interstitial H near the interface of nitrided SiO2 on the polar faces of 4H-SiC, 1.9 Å into the amorphous SiO2 from interface 1, the Si face, (0001), of 4H-SiC against nitrided SiO2, bonded to 1 N at charge +1, bonded to 1 Si at charge -1 by HISS (remark: one site in one model; one charge is only metastable; the same calculation in HSE06 missed its lab check) -> (+1/0) charge transition level above the VBM of 4H-SiC 4.26 eV